Computed values

* WHfSi2 (tungsten hafnium silicide) (P2_1/m, No. 11): HSE12s average DOS within approximately ±0.2 eV of the Fermi level 0.183 states/eV per atom
* HfZrNbTe6 (hafnium zirconium niobium telluride) (P3m1, No. 156), -0.8% biaxial strain parallel to (0001): rVV10 average DOS within approximately ±0.2 eV of the Fermi level 0.498 states/eV per atom, ΔE vs. the undeformed cell 1.000 meV per atom, average of the two in-plane principal stresses (tension taken as positive) -0.608 GPa
* BaCuGe (barium copper germanide) (P-6m2, No. 187): r2SCAN average DOS within approximately ±0.2 eV of the Fermi level 0.778 states/eV per atom, mean Fermi speed 3.687 10⁵ m/s, direction-averaged Drude plasma frequency 4.229 eV, intraband plasma frequency ωp (E ∥ ab) 5.087 eV, intraband plasma energy for polarisation parallel to the c axis 1.375 eV, product of resistivity and electron mean free path, averaged over directions 17.48 10⁻¹⁶ Ω m²
* CuO (copper oxide) (P4_2/mmc, No. 131): TASK average DOS within approximately ±0.2 eV of the Fermi level 0.563 states/eV per atom, mean Fermi speed 2.895 10⁵ m/s
* ZrNiCuSi2 (zirconium nickel copper silicide) (I-4m2, No. 119), [100] axis strained uniaxially by -2.4%: r2SCAN average DOS within approximately ±0.2 eV of the Fermi level 0.268 states/eV per atom, ΔE vs. the undeformed cell 5.075 meV per atom, tension-positive uniaxial stress -4.821 GPa
* Ta2NbAsP2 (Amm2, No. 38), [001] axis strained uniaxially by -1%: TM average DOS within approximately ±0.2 eV of the Fermi level 0.157 states/eV per atom, ΔE vs. the undeformed cell 1.171 meV per atom, tension-positive uniaxial stress -2.169 GPa
* BaIn2Ga2 intermetallic (I4/mmm, No. 139), +3.6% biaxial strain parallel to (110), zero out-of-plane strain: HSE06 average DOS within approximately ±0.2 eV of the Fermi level 0.233 states/eV per atom, ΔE vs. the undeformed cell 20.20 meV per atom, average of the two in-plane principal stresses (tension taken as positive) 3.147 GPa
* RuPb4P4 (ruthenium lead phosphide) (P1, No. 1): rev-vdW-DF2 average DOS within approximately ±0.2 eV of the Fermi level 0.260 states/eV per atom
* Ti2Si3 (titanium silicide) (Fdd2, No. 43): vdW-DF-cx average DOS within approximately ±0.2 eV of the Fermi level 0.602 states/eV per atom
* BaAlGaSn2 intermetallic (I-4m2, No. 119), same cell size and shape as BaMgGaSn2: r2SCAN average DOS within approximately ±0.2 eV of the Fermi level 0.352 states/eV per atom, direction-averaged Drude plasma frequency 4.609 eV, intraband plasma frequency ωp (E ∥ ab) 4.779 eV, intraband plasma energy for polarisation parallel to the c axis 4.248 eV, product of resistivity and electron mean free path, averaged over directions 20.21 10⁻¹⁶ Ω m², ρ0λ within the basal plane 19.62 10⁻¹⁶ Ω m²
* PdNi2Ga intermetallic (P4/mmm, No. 123), -0.8% biaxial strain parallel to (110): HSEsol average DOS within approximately ±0.2 eV of the Fermi level 0.228 states/eV per atom, spin polarisation near the Fermi level -11.08 %, maximum spin magnetic moment on a single atom 0.682 Bohr magnetons, ΔE vs. the undeformed cell -2.391 meV per atom, average of the two in-plane principal stresses (tension taken as positive) -2.198 GPa
* PtNiCuAl3 intermetallic (P3m1, No. 156), [1-100] axis strained uniaxially by +1.2%: HSE06 average DOS within approximately ±0.2 eV of the Fermi level 0.189 states/eV per atom, tension-positive uniaxial stress 1.881 GPa
* Ti2NiAl3 intermetallic (R-3m, No. 166): HSE06 average DOS within approximately ±0.2 eV of the Fermi level 0.603 states/eV per atom, GH 103.0 GPa, isotropic Young's modulus in the Voigt–Reuss–Hill (VRH) scheme 247.8 GPa, C11 272.0 GPa, C12 52.45 GPa, C13 77.66 GPa
* Rh3Cu (P4/mmm): PBEsol average DOS within approximately ±0.2 eV of the Fermi level 1.023 states/eV per atom, mean Fermi speed 3.849 10⁵ m/s, GH 128.9 GPa, isotropic Young's modulus in the Voigt–Reuss–Hill (VRH) scheme 330.6 GPa, C11 451.5 GPa, C12 130.4 GPa
* TaAu intermetallic (P4/nmm, No. 129), same cell size and shape as TaPt: LDA average DOS within approximately ±0.2 eV of the Fermi level 0.901 states/eV per atom, mean Fermi speed 3.042 10⁵ m/s
* TiRu2NiAl2 intermetallic (Cmmm, No. 65): PBEsol average DOS within approximately ±0.2 eV of the Fermi level 0.225 states/eV per atom, GH 115.0 GPa, isotropic Young's modulus in the Voigt–Reuss–Hill (VRH) scheme 291.7 GPa, Poisson's ratio νH in the Hill approximation 0.269, longitudinal wave velocity of the polycrystalline aggregate 6.874 km/s, aggregate shear-wave velocity VS 3.867 km/s
* Ga2AlAs3 (P-3m1): MS1 average DOS within approximately ±0.2 eV of the Fermi level 0.491 states/eV per atom
* V2Co3 (Immm), at 12 GPa: HSE06 (remark: doubtful: it relaxed to a cell whose proportions differ from the given one's by over 8%) average DOS within approximately ±0.2 eV of the Fermi level 0.540 states/eV per atom
* TaIrAl intermetallic (P-62m, No. 189): WC average DOS within approximately ±0.2 eV of the Fermi level 0.392 states/eV per atom
* HfZr2NbN4 (Pmmm): BEEF-vdW average DOS within approximately ±0.2 eV of the Fermi level 0.341 states/eV per atom
* LaBiRuAlO6 (R3, No. 146): r2SCAN+D3(BJ) average DOS within approximately ±0.2 eV of the Fermi level 0.406 states/eV per atom, spin polarisation near the Fermi level -99.90 %, maximum spin magnetic moment on a single atom 0.650 Bohr magnetons
* Ta4NbW intermetallic (C2/m, No. 12), -0.8% biaxial strain parallel to (010): optB86b-vdW average DOS within approximately ±0.2 eV of the Fermi level 1.145 states/eV per atom
* MoCu3 (Pmm2): rev-vdW-DF2 average DOS within approximately ±0.2 eV of the Fermi level 0.614 states/eV per atom, mean Fermi speed 3.149 10⁵ m/s
* ZrS (zirconium sulfide) (P4/nmm, No. 129), -1% biaxial strain parallel to (001): HSE03 average DOS within approximately ±0.2 eV of the Fermi level 0.591 states/eV per atom, mean Fermi speed 4.618 10⁵ m/s, ΔE vs. the undeformed cell 2.355 meV per atom, average of the two in-plane principal stresses (tension taken as positive) -2.520 GPa